DFT results

When a freestanding HfO$_{2}$ membrane with ($\bar{1}$01) faces and 8 cation layers, derived from the monoclinic P21/c polymorph (per face and per 35 Å² cell: 1 O exchanged, each for 2 F) is calculated with LDA on r2SCAN+rVV10 geometries (remark: not checked against measurements), the surface energy (mean of both faces, relative to the crystal and free HF and H2O at 0 K) is 0.43 J/m2, the energy relative to the bulk monoclinic (P21/c) phase and free HF and H2O at 0 K is 117.2 meV per cation, the energy change from the bare film (per O replaced by 2 F, taking up HF and giving off H2O, negative if favorable) is -2.772 eV and the magnitude of the difference between its faces' vacuum levels is 0.00 eV.